First-principles data

When Ti substituting for Ga (site 4 of 4) in Ga4Al2PAs5 [P3m1] (1 in 12) is calculated with PBE, the net spin magnetic moment per cell is 1 μB and the maximum atom-resolved spin moment is 0.956 μB.
We ran PBE on a nitrogen substitutional on oxygen (site 8 of 8) in VS$_2$O$_8$ [R3] (1 in 24) and found that its net spin magnetic moment per cell is 2 μB and its maximum atom-resolved spin moment is 0.792 μB.
When a neutral nitrogen monovacancy (site 4 of 4) in α-silicon nitride (28-atom cell) is calculated with PBE+D4, the net spin magnetic moment per cell is 1 μB and the maximum atom-resolved spin moment is 0.270 μB.
When an aluminum substitutional on tin (site 2 of 2) in SnSi$_4$ [Cm] (1 in 6) is calculated with HSE06 (remark: doubtful), the net spin magnetic moment per cell is 0.000 μB and the maximum atom-resolved spin moment is 0.000 μB.
When a neutral oxygen monovacancy (site 1 of 8) in sodium trivanadate [P2$_1$/m] (48-atom cell) is calculated with r2SCAN, the net spin magnetic moment per cell is 2 μB and the maximum atom-resolved spin moment is 0.294 μB.
When an antimony substitutional on molybdenum in MoWS$_4$ [P$\bar{6}$m2] (under -1% of biaxial strain in the (0001) plane, 1 in 4) is calculated with PBE+D3(BJ) (remark: doubtful), the net spin magnetic moment per cell is 0.248 μB and the maximum atom-resolved spin moment is 0.049 μB.
When a calcium substitutional on rubidium (site 1 of 2) in Rb$_2$Sn$_2$O$_3$ [R$\bar{3}$m] (1 in 8) is calculated with PBE (remark: doubtful), the net spin magnetic moment per cell is 0.249 μB and the maximum atom-resolved spin moment is 0.030 μB.
When a neutral yttrium monovacancy in yttrium nitride [P6$_3$/mmc] (48-atom cell) is calculated with HSE06 (remark: doubtful), the net spin magnetic moment per cell is 1 μB.
We ran PBEsol on Ta substituting for W in a sheet of Cu2WP2Cl2 (1 in 4) and found that its net spin magnetic moment per cell is 1 μB and its maximum atom-resolved spin moment is 0.134 μB.
When a tantalum substitutional on molybdenum in WMoSTe$_3$ [P3m1] (1 in 4) is calculated with LDA (remark: doubtful), the net spin magnetic moment per cell is 0.110 μB and the maximum atom-resolved spin moment is 0.015 μB.
We ran PBEsol on an oxygen substitutional on fluorine in calcium fluoride [I4/mmm] (under -2% of biaxial strain in the (001) plane, 25% O) and found that its net spin magnetic moment per cell is 1 μB and its maximum atom-resolved spin moment is 0.682 μB.
When a neutral gallium monovacancy (site 4 of 5) in InGa$_5$P$_6$ [P1] (24-atom cell) is calculated with PBE (remark: doubtful), the net spin magnetic moment per cell is 0.222 μB and the maximum atom-resolved spin moment is 0.037 μB.
We ran LDA on a neutral Sn-on-Te antisite in PbSnTe2 [R-3m] (28-atom cell) (remark: doubtful) and found that its net spin magnetic moment per cell is 0.000 μB.
We ran PBEsol on a nickel substitutional on aluminum in GaAlPSb [Cm] (under -1.5% of biaxial strain in the (10-10) plane (on the ordered crystal's own axes), 1 in 9) and found that its net spin magnetic moment per cell is 1.02 μB and its maximum atom-resolved spin moment is 0.424 μB.
When a neutral arsenic monovacancy (site 3 of 3) in In$_2$Al$_3$As$_5$ [C2] (40-atom cell) is calculated with PBEsol+D3(BJ) (remark: doubtful), the net spin magnetic moment per cell is 0.926 μB and the maximum atom-resolved spin moment is 0.060 μB.
We ran PBEsol on a neutral gold monovacancy in Cs$_4$Au$_6$S$_5$ [P31m] (30-atom cell) and found that its net spin magnetic moment per cell is 1 μB and its maximum atom-resolved spin moment is 0.158 μB.